{"compound": "interstitial F in a stack of orthorhombic Hf0.5Zr0.5O2 between TiN(111) electrodes with 5.6 more O per nm²", "system": "1.6 Å inside the electrode from interface 1, 6.3×10¹³ per cm²", "method": "LAK", "remark": "one site in one model; the defect moves or rebonds away from this site; not checked against measurements", "formation energy with the electron reservoir at the electrode Fermi level and F₂ molecules as the atomic reservoir [eV]": -1.20}
{"compound": "a Ti vacancy in a stack of monoclinic HfO2(001) between Ti3AlC(001) electrodes", "system": "4.1 Å inside the electrode from interface 1, at a site bonded to 4 Al + 2 C, 7.5×10¹³ per cm²", "method": "r2SCAN meta-GGA", "remark": "one site in one model; far spins add noise; not checked against measurements", "formation energy at the electrode's Fermi level (against hcp Ti) [eV]": 3.22}
{"compound": "Cl_O in a-Al₂O₃ between ruthenium electrodes with (0001) surfaces", "system": "2.0 Å from the electrode's outer plane at interface 1, at a site bonded to 2 Al + 1 Ru, 10.5×10¹³ per cm²", "method": "LAK", "remark": "one site in one model; the defect moves or rebonds away from this site; not checked against measurements", "defect formation energy at the electrode Fermi level, referenced to Cl₂ and O₂ molecules [eV]": 1.49}
{"compound": "an O vacancy in a stack of monoclinic HfO2(010) between Pt(111) electrodes", "system": "4.5 Å from the electrode's outer plane at interface 2, in the monoclinic HfO2, at a site bonded to 3 Hf, 9.4×10¹³ per cm²", "method": "HSE06 hybrid DFT", "remark": "one site in one model; includes a wider rearrangement of the stack; run without spin; not checked against measurements", "formation energy with the electron reservoir at the electrode Fermi level and O₂ molecules as the atomic reservoir [eV]": 4.19, "O scavenging energy, site to electrode interstitial (negative if favorable) [eV]": 5.35, "ΔE_seg of O from this site to the nearer interface (negative = favourable) [eV]": 1.78}
{"compound": "an O vacancy in a stack of amorphous Al2O3 between Mo(110) electrodes with 6.2 more O per nm²", "system": "3.9 Å from the electrode's outer plane at interface 2, in the amorphous Al2O3, at a site bonded to 3 Al, 8.9×10¹³ per cm²", "method": "r2SCAN meta-GGA", "remark": "one site in one model; includes a wider rearrangement of the stack; not checked against measurements", "formation energy with the electron reservoir at the electrode Fermi level and O₂ molecules as the atomic reservoir [eV]": 5.64, "O scavenging energy, site to electrode interstitial (negative if favorable) [eV]": 4.50, "ΔE_seg of O from this site to the nearer interface (negative = favourable) [eV]": 1.53}
{"compound": "H interstitial in a stack of amorphous SiO₂ between two TaN(001) electrodes with 4.0 more O per nm²", "system": "8.2 Å from the electrode's outer plane at interface 1, in the amorphous SiO2, 8.0×10¹³ per cm²", "method": "LAK", "remark": "one site in one model; includes a wider rearrangement of the stack; only one void was searched; not checked against measurements", "formation energy with the electron reservoir at the electrode Fermi level and H₂ molecules as the atomic reservoir [eV]": -2.37}
{"compound": "interstitial H in a stack of amorphous ZrO2 between Pt(111) electrodes", "system": "7.8 Å from the electrode's outer plane at interface 2, in the amorphous ZrO2, 9.9×10¹³ per cm²", "method": "HSE06 hybrid DFT", "remark": "one site in one model; includes a wider rearrangement of the stack; run without spin; only one void was searched; not checked against measurements", "formation energy with the electron reservoir at the electrode Fermi level and H₂ molecules as the atomic reservoir [eV]": -1.45}
{"compound": "Ti in place of Si in the a-SiO₂ stack between Mo(110) electrodes, with an added 1.8 O/nm²", "system": "2.5 Å from the electrode's outer plane at interface 1, at a site bonded to 4 O, 8.9×10¹³ per cm²", "method": "r2SCAN meta-GGA", "remark": "one site in one model; includes another atom's leaving its site; includes a wider rearrangement of the stack; not checked against measurements", "formation energy at the electrode's Fermi level (against hcp Ti and Si) [eV]": -1.78}
{"compound": "V_N in a TaN(001)/a-Al₂O₃/TaN(001) stack with 4.8 extra O atoms per nm²", "system": "4.4 Å inside the electrode from interface 1, at a site bonded to 6 Ta, 8.0×10¹³ per cm²", "method": "r2SCAN meta-GGA", "remark": "one site in one model; not checked against measurements", "formation energy with the electron reservoir at the electrode Fermi level and N₂ molecules as the atomic reservoir [eV]": 0.08}
{"compound": "N vacancy in a stack of monoclinic ZrO2(010) between TiN(001) electrodes with 5.5 more O per nm²", "system": "4.3 Å inside the electrode from interface 1, at a site bonded to 6 Ti, 9.2×10¹³ per cm²", "method": "LAK", "remark": "one site in one model; not checked against measurements", "formation energy with the electron reservoir at the electrode Fermi level and N₂ molecules as the atomic reservoir [eV]": 3.06}
{"compound": "O interstitial in a TiN(001)/monoclinic HfO₂(010)/TiN(001) stack", "system": "2.1 Å from the electrode's outer plane at interface 2, 9.4×10¹³ per cm²", "method": "HSE06 hybrid DFT", "remark": "one site in one model; the defect moves or rebonds away from this site; includes another atom's leaving its site; not checked against measurements", "formation energy with the electron reservoir at the electrode Fermi level and O₂ molecules as the atomic reservoir [eV]": -5.79}
{"compound": "O-for-N substitution in the TiN(001)/a-Al₂O₃/TiN(001) stack", "system": "4.2 Å inside the electrode from interface 1, at a site bonded to 6 Ti, 8.6×10¹³ per cm²", "method": "HSE06 hybrid DFT", "remark": "one site in one model; not checked against measurements", "defect formation energy at the electrode Fermi level, referenced to O₂ and N₂ molecules [eV]": -1.51}
{"compound": "V_O in an W(110)/a-HfO₂/W(110) stack with 6.2 extra O atoms per nm²", "system": "5.6 Å from the electrode's outer plane at interface 2, in the amorphous HfO2, at a site bonded to 4 Hf, 8.8×10¹³ per cm²", "method": "LAK", "remark": "one site in one model; only metastable here; not checked against measurements", "formation energy with the electron reservoir at the electrode Fermi level and O₂ molecules as the atomic reservoir [eV]": 5.76, "O scavenging energy, site to electrode interstitial (negative if favorable) [eV]": 6.24, "ΔE_seg of O from this site to the nearer interface (negative = favourable) [eV]": 1.49}
{"compound": "interstitial H in a stack of amorphous SiO2 between Ru(0001) electrodes with 1.1 more O per nm²", "system": "3.2 Å inside the electrode from interface 2, 10.5×10¹³ per cm²", "method": "HSE06 hybrid DFT", "remark": "one site in one model; run without spin; not checked against measurements", "formation energy with the electron reservoir at the electrode Fermi level and H₂ molecules as the atomic reservoir [eV]": 0.23}
{"compound": "F interstitial in a stack of amorphous SiO₂ between two TiN(001) electrodes with 1.7 more O per nm²", "system": "2.0 Å from the electrode's outer plane at interface 1, 8.6×10¹³ per cm²", "method": "LAK", "remark": "one site in one model; not checked against measurements", "formation energy with the electron reservoir at the electrode Fermi level and F₂ molecules as the atomic reservoir [eV]": -4.81}
{"compound": "interstitial H in a stack of orthorhombic Hf0.5Zr0.5O2 between W(001) electrodes with 6.0 more O per nm²", "system": "3.1 Å inside the electrode from interface 2, 7.5×10¹³ per cm²", "method": "r2SCAN meta-GGA", "remark": "one site in one model; not checked against measurements", "formation energy with the electron reservoir at the electrode Fermi level and H₂ molecules as the atomic reservoir [eV]": 0.68}